Computed values

hybrid DFT (HSE06) run on InGaZnO₄ (indium gallium zinc oxide) (P2/m, monoclinic), W-on-In substitution, ordered cation arrangement, at the In site with 6 O nearest neighbours, mean distance 2.19 Å, net magnetization 0 μB in charge state +3 and 1 μB in charge state +2 finished: total mass-weighted distortion ΔQ (+3/+2) = 7.93 amu^½ Å, maximum displacement of any atom between the q = +3 and q = +2 geometries = 0.53 angstrom
rev-vdW-DF2 run on surface reaction HF_ads + O_ads → OH_ads + F_ads on Mo(110) finished: transition-state F–H bond length for the bond being broken = 1.14 angstrom, transition-state H–O distance for the bond being formed = 1.24 angstrom, ν‡ (magnitude of the imaginary frequency, fixed slab) = 466 cm^-1, net Bader charge of the adsorbate at the transition state = -1.23 e, zero-point energy correction to the forward activation energy = -0.03 eV
DFT-PBEsol run on otherwise hydrogen-terminated Si(110) surface, band of the bend of SiH bonded to Ge and two Si (2 modes per cell) at the reacting site before the step Si2H6(g) → Si2H5* + H* (at two bonded surface atoms (bare Ge and bare Ge)), supercell cross-section 1.3 nm² finished: intensity-weighted harmonic frequency ΣI_iω_i/ΣI_i = 583 cm^-1
r2SCAN+rVV10 with PBEsol's Born charges and ε∞ run on oxygen-deficient Y-doped rutile TiO₂ (2 Ti-site Y and 1 O vacancy in 8 f.u.), fully strained single-domain (110) epilayer on MoO₂, lowest-energy configuration sampled, SG P1, axes as in ideal rutile, a ≤ b, at 0 K and constant strain (remark: this method missed its lab check; the rutile cell is partly reconstructed; functionals give different space groups; for one orientation of the dopants; undoped rutile TiO2 comes out much too soft) finished: smallest eigenvalue of the static dielectric tensor = 11.9, middle principal value of the diagonalised static permittivity tensor = 25.8, largest principal component of the total (electronic + ionic) static dielectric tensor = 27.8
RPBE//rev-vdW-DF2 run on the reaction SiHF2* → SiHF* + F* on Si-terminated TaSi2(10-12) (remark: not checked against measurements; the surface itself rearranges) finished: ΔE of reaction with adsorbates at infinite separation = -0.04 eV
rev-vdW-DF2 run on solid Pr(C5HMe4)3 (C5HMe4 has SMILES Cc1c(C)c(C)[cH-]c1C), molecular solid crystallizing in R3̄, primitive cell containing 2 formula units finished: mean r(Pr–C) = 2.816 angstrom, shortest intermolecular C···H distance = 2.68 angstrom, smallest intermolecular H–H separation = 2.21 angstrom, smallest intermolecular C–C separation = 3.58 angstrom
scalar-relativistic MP2 run on isolated neutral Te–Bi diatomic system, lowest-lying state found, measured from the free-atom dissociation limit (remark: not checked against measurements) finished: two-body interaction energy at 0.9 Å separation = 606.4 eV, two-body interaction energy at 1 Å separation = 385.9 eV, two-body interaction energy at 1.1 Å separation = 247.8 eV
hybrid DFT (HSE06) run on 3C-SiC (F-43m), interstitial He, in the lowest form on its migration path (remark: not checked against measurements) finished: V_rel (q = 0) = 3.8 Å³